Simulation summary

Cd2Si2Bi3Sb [C2] / SevenNet-l3i5 (machine-learned potential) / formation energy: 0.20 eV per atom
InGaAl4N4P2 [#8] / MS2 (remark: doubtful: it includes the strain energy of another functional's geometry) / formation energy: -0.59 eV per atom
Sr2AgGa3 [#187] / HSE06 (remark: doubtful: it includes the strain energy of another functional's geometry) / formation energy: -0.40 eV per atom
Li2ClI [#122] / r2SCAN+D3(BJ) (remark: doubtful: it includes the strain energy of another functional's geometry) / formation energy: -1.83 eV per atom
CaPdAlSi2 [#119] / HSE06 (remark: doubtful: it includes the strain energy of another functional's geometry) / formation energy: -0.68 eV per atom
Y2Au2Ga [#65] / PET-MAD-S 1.6 (machine-learned potential) / formation energy: -0.83 eV per atom
InAl4P5 [#82] / r2SCAN / formation energy: -0.67 eV per atom
ZrPt2Se4Te2 [P3m1] / r2SCAN+D3(BJ) / formation energy: -0.71 eV per atom